DFT results

Within HSE06, NiMn₂Se₄ (nickel manganese selenide) [No. 12] is found to have a calculated single-spin-channel band gap of 2.00 eV.
Within r²SCAN, Pd₈In₂Se (palladium indium selenide) [No. 123] is found to have a calculated band gap of 0.00 eV.
Within r2SCAN+rVV10, La₄SiAs₂ [No. 122] is found to have a mean La Bader volume of 24.2 Å^3, a mean Si Bader volume of 33.3 Å^3 and a mean As Bader volume of 32.8 Å^3.
KBa₄Bi₃O (potassium barium bismuth oxide) [No. 140] was studied in r2SCAN+rVV10 shifted to the HSE06 gap, where its refractive index in the long-wavelength limit equals 2.83, its electronic contribution to the dielectric constant equals 8.02, its real refractive index (589 nm) equals 3.79, its long-wavelength birefringence equals 0.093, its birefringence at 589 nm equals 0.734 and its lowest photon energy with direct absorption coefficient α_dir ≥ 1 μm⁻¹ equals 1.57 eV.
Zr₃C₂N [No. 15] was studied in r²SCAN, where its mean net atomic charge of Zr from Bader analysis equals 2.03 e, its mean net atomic charge of C from Bader analysis equals -2.10 e and its mean net atomic charge of N from Bader analysis equals -1.89 e.
intermetallic Sr₂In [No. 189] was studied in r²SCAN, where its incompressibility equals 23 GPa.
Tl₂HfI₆ (thallium hafnium iodide) [No. 148] was studied in r2SCAN+rVV10, where its mean atomic volume equals 39.9 Å³ per atom.
NH₄PO₂N₂H₄ [No. 14] was studied in r2SCAN+SOC, where its spin splitting ΔEVB equals 0.00 meV, its α (VB spin splitting) equals 0.00 eV Å, its conduction-band spin splitting equals 0.00 meV and its linear spin-splitting coefficient of the conduction band equals 0.00 eV Å.
Within r2SCAN+rVV10, NbOCl3 [P-421m] is found to have a B/G ratio of 1.50, a longitudinal speed of sound of 3.26 km/s, a sound velocity vT (shear mode) of 1.94 km/s, a mean sound velocity vm of 2.14 km/s, a T_Debye of 225 K and a glass limit of κ_lat of 0.49 W/(m·K).
Within r²SCAN, intermetallic Nb₂Fe₃Cu [No. 194] is found to have a CIELAB lightness L* of 83, a CIE 1976 a* coordinate of 1, a CIELAB yellow-blue coordinate b* of 1 and a C* (CIELAB color) of 1.
Zr₄CS [No. 12] was studied in r²SCAN, where its absorption cross section per particle volume (C_abs/V) for a small sphere immersed in water, 400 to 700 nm equals 16 μm²/μm³ and its absorption cross section per particle volume (C_abs/V) for a small sphere immersed in water, 700 to 1350 nm equals 5.3 μm²/μm³.
KTl₃Be₂F₈ (potassium thallium beryllium fluoride) [No. 164] was studied in r²SCAN, where its nearest-neighbour bond length d(Be–F) equals 1.54 angstrom, its nearest-neighbour bond length d(Tl–F) equals 2.45 angstrom and its nearest-neighbour bond length d(K–F) equals 2.59 angstrom.